Computed values

PET-OMat-S (machine-learned potential) run on Sc2FeAg (P4/mmm), (110) surface, 4.4 Å film finished: surface energy = 1.04 J m-2
rev-vdW-DF2 run on tetragonal BaCuSe2 (P4/nmm), (100) face, 9.1-Å-thick slab (remark: doubtful: it includes the strain energy of another functional's geometry) finished: surface energy = 0.64 J m-2
rev-vdW-DF2 run on cubic RuCuZn2 (Fm-3m), (110) face, 4.2-Å-thick slab (remark: doubtful: it includes the strain energy of another functional's geometry) finished: surface energy = 1.46 J m-2
HSE06 run on Hf2Mo2C3 (C2/m), (001) surface, 15.6 Å film (remark: doubtful: it includes the strain energy of another functional's geometry) finished: surface energy = 2.43 J m-2
MACE-MPA-0 (machine-learned potential) run on hexagonal Na2TaVSe4 (P-6m2), (11-20) face, 6.9-Å-thick slab finished: surface energy = 0.52 J m-2
HSE06 run on trigonal PdAuSnBi (P3m1), (11-20) face, 4.3-Å-thick slab (remark: doubtful: it includes the strain energy of another functional's geometry) finished: surface energy = 0.62 J m-2
PBEsol run on ZrNi2Al5 (I4/mmm), (100) surface, 10.0 Å film finished: surface energy = 1.94 J m-2
PET-OMat-S (machine-learned potential) run on orthorhombic TiV3 (Cmcm), (001) face, 4.2-Å-thick slab finished: surface energy = 1.97 J m-2
HSEsol run on cubic LaNiBi (F-43m), (110) face, 9.4-Å-thick slab (remark: doubtful: it includes the strain energy of another functional's geometry) finished: surface energy = 1.03 J m-2
HSE06 run on tetragonal NiAg8 (I4/mmm), (110) face, 12.0-Å-thick slab (remark: doubtful: it includes the strain energy of another functional's geometry) finished: surface energy = 0.81 J m-2
r2SCAN run on Ba6Mg2In (Fmmm), (001) surface, 9.1 Å film finished: surface energy = 0.37 J m-2
MACE-MPA-0 (machine-learned potential) run on orthorhombic Ag2SiSeTe2 (Cmc2_1), (010) face, 3.7-Å-thick slab finished: surface energy = 0.14 J m-2